Calculated properties

- NbPS (space group Immm, No. 71), r²SCAN geometry, a < b < c setting: HSE06 + Boltzmann transport with a constant mean free path (remark: not checked against measurements) transverse orbital magnetoresistance Δρ/ρ (averaged over three axes, with field times mean free path at 100 T nm) 1.3 %, transverse orbital magnetoresistance Δρ/ρ (averaged over three axes, with field times mean free path at 1000 T nm) 46 %, longitudinal orbital magnetoresistance Δρ/ρ (averaged over three axes, with field times mean free path at 100 T nm) 0.33 %, longitudinal orbital magnetoresistance Δρ/ρ (averaged over three axes, with field times mean free path at 1000 T nm) 9.3 %
- pristine aluminum (111) substrate, N atom (bonded to 2 H, and to 2 Al of the surface) of intact adsorbed NH2, coverage 0.91 × 10¹⁴ cm⁻²: RPBE ΔSCF on r²SCAN+rVV10 geometries (remark: its lab check passed, but had no case like this) core-level N 1s binding energy (from the Fermi level, calibrated to one measured line) 398.71 eV
- gas-phase dissociative ionization e⁻ + AsH2(OEt) → AsH2⁺ + OEt + 2 e⁻: CCSD(T)//ωB97X-D3(BJ) (remark: not checked against measurements; a structure keeps a stray imaginary mode) thermochemical threshold energy at 0 K 12.23 eV
- ionizing electron–Fe(C4H6)(CO)2 collision producing Fe(C4H6)(CO) + CO⁺ + 2e in the gas phase, ligand: butadiene: PBE0-D3(BJ)//ωB97X-D3(BJ) (remark: not checked against measurements; a ground state's spin is unsure) thermochemical threshold energy at 0 K 15.19 eV